First-principles data

(-111)-oriented monoclinic ZrO2 after surface hydroxylation (4.5 × 10¹⁴ OH/cm² in bridging sites), C atom (in C4H12HfN2; bonded to 3 H and N; one of 4 alike) of the adsorbed product of the step O-H* + O-Hf(NMe2)3* → (O)2Hf(NMe2)2* + HNMe2 (earlier: Hf(NMe2)4 binds at O-H and loses NMe2 as HNMe2), surface coverage 0.75 nm⁻² by HSE06 ΔSCF on r2SCAN+rVV10 geometries (remark: its lab check passed, but had no case like this; the product may have lower forms) → EB(C 1s) (adsorbate-free surface E_vac = 0, calibrated to one experimental line) 290.07 eV
vapor-phase protonolysis of Al(N(CH3)2)3 with N2H4, yielding Al(N(CH3)2)2(NH2NH) + HN(CH3)2 by PW6B95-D3(BJ)//ωB97X-D3(BJ) (remark: the same calculation in ωB97M-V missed its lab check on activation energies; the saddle lies below the separated products; a lower saddle may exist) → 298 K activation enthalpy for the singlet channel measured from the separated-reactant asymptote -20.4 kJ mol⁻¹
Sc2O3 in non-crystalline form, one N2 molecule, at one cell's bottleneck, in a ring of 4 Sc and 4 O atoms, centred 1.25 Å from the nearest atom of the undisturbed glass, closest contact N to O 2.25 Å by transition-state theory on r2SCAN+rVV10 (remark: not checked against measurements; a learned potential made the glass; bonds of the glass change; for the intact gas, which may also react with the glass; one of the path's saddles is unconfirmed, so the barrier may be too low; a lower path may be missing; uncertain by an order of magnitude or more; a real film may be far more permeable) → decimal logarithm of the permeability P (mol m⁻¹ s⁻¹ Pa⁻¹) of that simulation cell in the dilute-gas limit at 25 °C -81.9, decimal logarithm of the permeability P (mol m⁻¹ s⁻¹ Pa⁻¹) of that simulation cell in the dilute-gas limit at 200 °C -57.4, decimal logarithm of the permeability P (mol m⁻¹ s⁻¹ Pa⁻¹) of that simulation cell in the dilute-gas limit at 400 °C -44.9
Si(NH2)(OH)2-NH2 cluster model of silicon nitride at the second transition state of H3PO4-mediated Si–N bond hydrolysis in water, 3 further explicit waters, etchant at 1 mol/L, associative path; at this point: 2 H transfers by ωB97M-V/SMD//B3LYP-D4 → WBI of the Si–N bond to the leaving group 0.70, intrinsic atomic orbital partial charge on the central silicon atom 1.83 e, intrinsic atomic orbital (IAO) charge of the departing nitrogen -0.99 e
an O vacancy with added 2 H near the interface of amorphous ZrO2 on amorphous Al2O3, 0.1 Å into the amorphous Al2O3 from interface 1 by TASK (remark: one site in one model; a metastable level in HSE06; the passivant doesn't stay bonded at the defect; the defect moves or rebonds away from this site; a nearby site is lower; a lower state of another sort isn't counted; its depth differs with its charge; the same calculation in HSE06 missed its lab check) → +3/+2 trap level above the valence band edge of amorphous ZrO2 2.42 eV
CHCHCCC(ads) → C2H2(ads) + CCC(ads) on mixed-terminated (Co/Si) CoSi2(110) by rev-vdW-DF2 (remark: not checked against measurements) → ΔEr (each adsorbed species calculated separately) 1.10 eV
Sc-V co-doped m-HfO2 (P21/c), 9.38 cat% Sc and 9.38 cat% V, no applied stress, one SQS realization with cell contents Hf26Sc3V3O64 by HSE06 (remark: not checked against measurements) → shortest cell edge in the pseudocubic setting 5.096 angstrom, middle pseudocubic lattice parameter 5.118 angstrom, max(apc, bpc, cpc) 5.329 angstrom
TiN (Fm-3m), P migration by the interstitial mechanism, at rest P takes a site of N and pushes that atom out, under 1 bar each of PH3 and H2, as if the solution stayed dilute and no compound formed by RPBE + harmonic transition-state theory on rescaled r2SCAN geometries and vibrations (remark: not checked against measurements; the small cell strains the interstitial, raising its energy; the small cell strains the saddle, raising its energy; a lower path may have been missed) → log₁₀ of the permeability Φ (atoms m⁻¹ s⁻¹) at 100 °C -105.3, log₁₀ of the permeability Φ (atoms m⁻¹ s⁻¹) at 400 °C -47.9, log₁₀ of the permeability Φ (atoms m⁻¹ s⁻¹) at 800 °C -21.2
gas-phase abstraction Ru(EtCp)(dmpd) + F → Ru(cyclo[C(CHCH3)CHCHCHCH])(dmpd) + HF, dmpd: 2,4-dimethylpentadienyl by transition-state theory with Eckart tunneling on PW6B95-D3(BJ)//ωB97X-D3(BJ) (remark: not checked against measurements; in ωB97M-V at 300 °C it's limited by collisions, so only an upper bound; overstated, as the saddle lies below the reactants) → log10 of the high-pressure-limit rate constant (cm³ molecule⁻¹ s⁻¹) at 100 °C -9.3, log10 of the high-pressure-limit rate constant (cm³ molecule⁻¹ s⁻¹) at 200 °C -9.2, log10 of the high-pressure-limit rate constant (cm³ molecule⁻¹ s⁻¹) at 300 °C -9.2, log10 of the high-pressure-limit rate constant (cm³ molecule⁻¹ s⁻¹) at 400 °C -9.2
hexagonal La2O3, nitrogen-for-oxygen substitution, M_tot = 0 μ_B at q = +7, M_tot = 1 μ_B at q = +6, metastable state at q = +7 by r2SCAN (remark: it has rearranged away from the named sites; one charge is never the lowest (negative U); an unsure charge correction; one charge would lose its carrier to a band; the host itself traps this carrier about as well; this method missed its lab check) → (7+/6+) charge transition level above the VBM -0.68 eV, (7+/6+) charge transition level below the CBM 4.90 eV
a single Pd adatom at an A step (with a square microfacet) of Zn(0001) by transition-state theory on RPBE (remark: the same calculation in r2SCAN+rVV10 missed its lab check on barriers; the adatom is metastable, as it's lower once it enters or rearranges the surface; the prefactor is assumed, and may be tenfold off; only a scale, as the barrier is under 3 kT) → rate constant k(400 °C) per path for hops along the step's lower edge 7.1e+11 s⁻¹
excess Co atom in non-crystalline Y2Si2O7, EF = (E_VBM + E_CBM)/2 by r2SCAN+rVV10 on r2SCAN geometries (remark: not checked against measurements; a learned potential made the glass) → q of the most stable charge state 2 e
cubic TiSrO3, calcium-for-strontium substitution by r2SCAN with HSE06 band edges → lowest value of q among the stable charge states 0.00 e
an extra La atom in amorphous Hf41Si11N48, relaxed from the largest voids, mean over sites by PBEsol on r2SCAN geometries (remark: not checked against measurements; a learned potential made the glass) → solution energy relative to bulk La -0.75 eV
a-InGaO (In:Ga = 3:1), O atom (bonded to 3 In and 1 Ga; 2.47 Å from the defect) at interstitial H (charge +1; as a hydroxyl; nearest metals Ga at 2.5 Å, In at 2.5 Å, In at 2.6 Å, In at 2.6 Å and In at 3.1 Å) by HSE06 on r2SCAN geometries (remark: such values missed their lab check; a learned potential made the glass) → ¹⁷O NMR quadrupolar coupling parameter C_Q -2.85 MHz
Ir4 adsorbed on the fluorinated α-Al2O3(0001) surface with 15.3 bridging F atoms per nm², most stable structure located, not reacted with the substrate by r2SCAN+rVV10 (remark: this method missed its lab check) → −E_form per atom of the adsorbed cluster, relative to isolated adatoms (positive = stable) 3.25 eV, E_detach (one atom to an isolated adatom) 5.09 eV, formation energy per atom with respect to bulk metal 4.06 eV, per-atom atomisation energy of the adsorbed cluster into gas-phase atoms, leaving the clean slab 3.51 eV, E_frag (2 + 2 atoms, fragments adsorbed) 4.89 eV